DFT results

Task: estimate the r2SCAN+rVV10 result for rhombohedral Ge5Te6 [R-3m].
Answer: shear modulus 10 GPa and Young's modulus 29 GPa

Q: What does r2SCAN+D4 give for 1T-RhTe2 [P-3m1]?
A: The magnetic moment is 0.00 μB/atom.

Q: What does G0W0 with spin-orbit coupling give for rhombohedral ZnAlAsSe [R3m]?
A: The calculated band gap is 2.66 eV.

Q: What does r2SCAN meta-GGA give for a NaCl-type VH(110) slab?
A: The surface energy is 2.18 J/m2.

Task: estimate the r2SCAN meta-GGA result for a monoclinic Bi4O3(BO3)2(10-1) slab [P2_1/c].
Answer: surface energy 0.54 J/m2

Task: estimate the r2SCAN+rVV10 result for a trigonal Co2Ga2Ge(01-11) slab [P-3m1] (spin-restricted).
Answer: surface energy 1.66 J/m2

Q: What does HSE06 hybrid DFT give for triclinic MnGe2Se4 [P-1]?
A: The calculated least direct gap is 1.11 eV.

Q: What does the study of a defect (r2SCAN, against HSE06's band edges) give for the point defect Na_{Mg} in trigonal Mg2ZnAs2 [P3m1]?
A: The defect's formation energy in mid-gap, under the growth that favours it is -0.17 eV.